orthorhombic CsPbBr3 [Pnma, #62] | BLYP | isotropic shear modulus: 6.31 GPa | isotropic Young's modulus: 16.6 GPa | isotropic Poisson's ratio: 0.316 | elastic constant C11: 23.9 GPa | elastic constant C12: 8.8 GPa | elastic constant C13: 13.5 GPa [measured: Young's modulus = 15.8 GPa]
TbFeO3 [Pnma, #62] | r2SCAN+D3 (remark: 4f levels left out) | calculated band gap: 1.63 eV